With harmonic transition-state theory on optB88-vdW//rev-vdW-DF2, we obtain for cyclo[CH(SiCl)CHCHCHCH](ads) → cyclo[CH(Si)CHCHCHCH](ads) + Cl(ads) over Si-terminated CoSi2 (111) (remark: the same calculation in rev-vdW-DF2 missed its lab check on barriers) a log10 of the forward rate constant in s⁻¹ (200 °C) of 7.3, a log10 of the forward rate constant in s⁻¹ (300 °C) of 8.7, a log10 of the forward rate constant in s⁻¹ (400 °C) of 9.6 and a log10 of the backward rate constant in s⁻¹ (300 °C, per site at unit coverages) of 8.8.
With r2SCAN+rVV10, we obtain for one Na atom on free-standing graphene with a six-atom hole (one ring) whose 6 rim atoms each carry one H (at the transition state for passing through) a distance from the sheet's mid-plane of 0.00 Å, a Bader charge of Na of 0.89 e, a shortest Na-H distance of 2.04 Å and a deformation energy of the sheet of 0.62 eV.